{"formula": "L12-ordered CrPt3(311) slab", "case": "7.0 Å film", "xc": "HISS", "remark": "doubtful", "work function [eV]": 5.10}
{"formula": "Nb6Mo5Mn(001) slab", "sg": "No. 71", "case": "6.7 Å film", "xc": "DFT-HSE06", "work function [eV]": 4.75}
{"formula": "TaMoFe4(10-10) slab", "sg": "No. 164", "case": "4.0 Å film", "xc": "DFT-PBEsol", "work function [eV]": 4.43}
{"formula": "Ni3Sn2Sb2(010) slab", "sg": "No. 8", "case": "10.1 Å film", "xc": "GAM", "work function [eV]": 4.33}
{"formula": "ZrRu2Si2", "case": "(100)-oriented slab, about 8 Å thick (on the ordered crystal's own axes), with Ni for the outermost Ru", "xc": "DFT-HSE06", "remark": "doubtful", "work function [eV]": 4.60}
{"formula": "Pd5Ag3(110) slab", "sg": "No. 69", "case": "11.4 Å film", "xc": "TM", "work function [eV]": 5.03}
{"formula": "HfPtNiZn(100) slab", "sg": "No. 119", "case": "9.9 Å film", "xc": "DFT-PBEsol", "work function [eV]": 4.37}
{"formula": "Ag4Zn3", "sg": "I4/mmm", "case": "(100) surface, 7.6 Å film", "xc": "HISS", "work function [eV]": 3.99}
{"formula": "TiWCu", "case": "(100)-oriented slab, about 8 Å thick (on the ordered crystal's own axes)", "xc": "N12", "work function [eV]": 3.50}
{"formula": "Nb5WMo4", "sg": "P4/mmm", "case": "(101) surface, 6.3 Å film", "xc": "DFT-PBEsol", "work function [eV]": 3.83}
{"formula": "ordered In0.5Ga0.5As0.5Sb0.5(110) slab", "sg": "No. 99", "case": "13.4 Å film", "xc": "DFT-HSE06", "work function [eV]": 4.34}
{"formula": "TiPd", "case": "(100) film, about 11 Å thick, with Pt for the outermost Pd", "xc": "DFT-HSE06", "work function [eV]": 4.11}
{"formula": "BaLa2Co(11-20) slab", "sg": "No. 164", "case": "4.1 Å film", "xc": "DFT-PBEsol", "work function [eV]": 2.62}
{"formula": "Nb4VC5(110) slab", "sg": "No. 12", "case": "8.8 Å film", "xc": "DFT-r2SCAN", "work function [eV]": 3.50}
{"formula": "Ti5NbCo6", "sg": "Immm", "case": "(001) surface, 11.7 Å film", "xc": "DFT-PBEsol", "work function [eV]": 4.26}
{"formula": "BaMgAu2Zn2(10-10) slab", "sg": "No. 164", "case": "3.9 Å film", "xc": "DFT-r2SCAN", "remark": "doubtful", "work function [eV]": 3.99}
{"formula": "Ti2PS2", "sg": "No. 166", "case": "isolated sheet, 1 layer", "xc": "HSE06+D3(BJ)", "work function [eV]": 5.61}
{"formula": "ScAuSn(10-10) slab", "sg": "No. 186", "case": "3.9 Å film", "xc": "r2SCAN+D3(BJ)-ATM", "work function [eV]": 4.48}
{"formula": "TiCo3Al2", "sg": "P4/mmm", "case": "(110) surface, 8.2 Å film", "xc": "DFT-PBEsol", "work function [eV]": 4.72}
{"formula": "Ir3RhAl4(100) slab", "sg": "No. 139", "case": "4.2 Å film", "xc": "HSE12", "work function [eV]": 4.97}
{"formula": "NbWSi2C4(11-20) slab", "sg": "No. 156", "case": "6.3 Å film", "xc": "vdW-DF2", "work function [eV]": 4.69}
{"formula": "TiIr2In(110) slab", "sg": "No. 123", "case": "6.3 Å film", "xc": "mBEEF", "work function [eV]": 4.70}
{"formula": "alpha-TiCl3", "case": "isolated sheet, 1 layer", "xc": "rev-vdW-DF2", "work function [eV]": 5.36}
{"formula": "Au5Zn2Ga2", "case": "(001)-oriented slab, about 10 Å thick (on the ordered crystal's own axes), with Ag for the outermost Au", "xc": "BEEF-vdW", "work function [eV]": 4.32}